Calculated properties

amorphous SiO2 network, one CO2 molecule, at one cell's bottleneck, in a ring of 8 Si and 8 O atoms, centred 2.31 Å from the nearest atom of the undisturbed glass, closest contact C to O 2.62 Å | r2SCAN+rVV10 (remark: not checked against measurements; a learned potential made the glass) | gas permeation barrier, taken as the maximum insertion energy along the easiest path through the glass with respect to the free gas: 0.67 eV | overall diffusion barrier along the optimal minimum-energy path (MEP) through the glass, referenced to the lowest-energy site: 1.13 eV | ZPVE contribution to the permeation energy barrier: 0.05 eV